{"formula": "intermetallic MoNiCu", "sg": "P-6m2", "case": "(11-20) surface, slab thickness = 4.1 Å", "xc": "PBEsol", "WF [eV]": 5.1}
{"formula": "Nb2TiC3 (niobium titanium carbide)", "sg": "C2/m", "case": "(010) surface, slab thickness = 14.0 Å", "xc": "r²SCAN+D3(BJ)", "WF [eV]": 3.7}
{"formula": "intermetallic FeAuZn", "sg": "P4/nmm", "case": "(001) surface, slab thickness = 9.5 Å", "xc": "HSE12s", "WF [eV]": 4.4}
{"formula": "TaRhNiCu", "sg": "I-4m2", "case": "(100) surface, 3.8 Å film", "xc": "PBEsol", "WF [eV]": 4.9}
{"formula": "intermetallic Ti3In2", "case": "film with its surfaces parallel to the (10-11) planes, ≈8-Å-thick layer, film plane {411} in the underlying cubic frame, outermost In exchanged for Tl", "xc": "MGGAC", "remark": "doubtful", "WF [eV]": 4.2}
{"formula": "TaWGe2Si2", "sg": "P4/mmm", "case": "(110) surface, slab thickness = 11.6 Å", "xc": "optPBE-vdW", "WF [eV]": 4.5}
{"formula": "PdNiTe (palladium nickel telluride)", "sg": "Pnma", "case": "(010) surface, slab thickness = 5.6 Å", "xc": "HSE06", "WF [eV]": 4.8}
{"formula": "YPtAg", "sg": "Cmcm", "case": "(010) surface, 4.8 Å film", "xc": "PBEsol", "WF [eV]": 2.6}
{"formula": "Zr6N2O", "sg": "Pnnm", "case": "(001) surface, slab thickness = 14.6 Å", "xc": "r2SCAN", "WF [eV]": 3.0}
{"formula": "intermetallic MnIr3", "sg": "P-6m2", "case": "(11-20) surface, slab thickness = 8.0 Å", "xc": "LDA", "remark": "doubtful", "WF [eV]": 4.7}
{"formula": "intermetallic Ca3Ni4In4", "case": "film with its surfaces parallel to the (001) planes, film thickness ~8 Å, plane indexed on the ordered lattice, Tl replacing the outermost In atoms", "xc": "LDA", "WF [eV]": 4.0}
{"formula": "intermetallic ScAu4", "sg": "I4/m", "case": "(001) surface, slab thickness = 8.1 Å", "xc": "r2SCAN", "WF [eV]": 4.3}
{"formula": "intermetallic WPt2Cu", "sg": "P4/mmm", "case": "(110) surface, slab thickness = 5.9 Å", "xc": "PBEsol", "WF [eV]": 5.1}
{"formula": "Pd3Se (palladium selenide)", "sg": "Cmcm", "case": "(100) surface, slab thickness = 7.7 Å", "xc": "optB88-vdW", "WF [eV]": 4.6}
{"formula": "CmO2", "sg": "Fm-3m", "case": "(110) surface, slab thickness = 9.5 Å", "xc": "HSE06", "remark": "doubtful", "WF [eV]": 4.9}
{"formula": "ZrTi2C3 (zirconium titanium carbide)", "sg": "I4/mmm", "case": "(110) surface, slab thickness = 4.4 Å", "xc": "HISS", "WF [eV]": 3.4}
{"formula": "SrRuP (strontium ruthenium phosphide)", "sg": "P4/nmm", "case": "(100) surface, slab thickness = 4.0 Å", "xc": "r2SCAN", "WF [eV]": 3.7}
{"formula": "intermetallic FeCo4Ni8", "sg": "C2/m", "case": "(100) surface, slab thickness = 11.6 Å", "xc": "r2SCAN", "WF [eV]": 4.5}
{"formula": "intermetallic MgYPd", "sg": "Pnma", "case": "(001) surface, slab thickness = 17.1 Å", "xc": "PBEsol", "WF [eV]": 3.2}
{"formula": "MgZr3Pt2PdAl2", "sg": "Amm2", "case": "(110) surface, 5.2 Å film", "xc": "PBEsol", "WF [eV]": 3.8}
{"formula": "Ni6SiS2", "sg": "I4mm", "case": "(100) surface, slab thickness = 5.2 Å", "xc": "PBEsol", "WF [eV]": 4.9}
{"formula": "intermetallic TiNb", "case": "film with its surfaces parallel to the (110) planes, ≈10-Å-thick layer", "xc": "HSE12s", "WF [eV]": 4.9}
{"formula": "YPd2Si2 (yttrium palladium silicide)", "sg": "I4/mmm", "case": "(100) surface, slab thickness = 6.1 Å", "xc": "MS-PBEl", "WF [eV]": 4.1}
{"formula": "GeSeTe", "sg": "P21/m", "case": "sheet, 2 layers", "xc": "LDA", "WF [eV]": 4.8}